DFT results

Task: estimate the PET-OMat-S (machine-learned potential) result for a neutral Ni vacancy defect in CrNi<sub>2</sub> [I4/mmm, tetragonal] (27-atom cell, Ni-rich growth conditions).
Answer: E<sub>form</sub> 1.96 eV

Task: estimate the SevenNet-l3i5 (machine-learned potential) result for MgFe<sub>3</sub>O<sub>4</sub> [Pm-3m, cubic].
Answer: volume 10.1 Å³/atom

Q: What does PBEsol+DMFT give for the MgFe<sub>6</sub>Ge<sub>6</sub>(10-11) surface [P6/mmm, hexagonal] (film thickness 3.8 Å)?
A: The largest local d moment surviving at long times in the paramagnet is 1.991 μ_B and the largest equal-time local magnetic moment of any d shell is 2.406 μ_B.

Task: estimate the HSE06 result for the neutral N interstitial in shandite-type Pd<sub>3</sub>Tl<sub>2</sub>S<sub>2</sub> (28-atom simulation cell).
Answer: density of states within about 0.4 eV of the Fermi energy 0.358 states/eV per atom

Q: What does r2SCAN give for Mo2ReSnS8 [Imm2]?
A: The density of states within about 0.4 eV of the Fermi energy is 0.094 states/eV per atom.

Q: What does optPBE-vdW give for the SrCuMnTe<sub>3</sub>(001) surface [P2<sub>1</sub>/m, monoclinic] (film thickness 9.0 Å)?
A: The total magnetic moment per atom is 0.69 μB/atom.

Q: What does HSE06 give for Ni6GeTe2 [I4mm] (remark: doubtful: it includes the strain energy of another functional's geometry)?
A: The ΔH<sub>f</sub> is -0.23 eV per atom.

Task: estimate the MS0 result for Ni incorporated on the Cu sublattice in AgCu<sub>4</sub>Bi [F-43m, cubic] (1 in every 16 substituted).
Answer: density of states within about 0.4 eV of the Fermi energy 0.339 states/eV per atom

Task: estimate the r2SCAN+rVV10 result for Mg incorporated on the Al sublattice in Zr<sub>3</sub>AlC<sub>2</sub> MAX phase (1 in every 6 substituted).
Answer: substitutional energy 1.06 eV

Task: estimate the PBEsol result for O incorporated on the F sublattice in rutile magnesium fluoride (6.25% O-doped).
Answer: calculated E<sub>gap</sub> (HOMO-LUMO) 1.214 eV

Q: What does r2SCAN+D3(BJ) give for a sheet of AgGaP2Se6 [P-31c] (2 layers)?
A: The calculated direct band gap is 1.171 eV.
Experiment gives bulk AgGaP2Se6 (α, orthorhombic, Pbca) a band gap of 2.6 eV.

Q: What does r2SCAN give for Si incorporated on the Ru sublattice in Ru<sub>2</sub>Al<sub>3</sub> [I4/mmm, tetragonal] (1 in every 10 substituted)?
A: The density of states within about 0.4 eV of the Fermi energy is 0.292 states/eV per atom.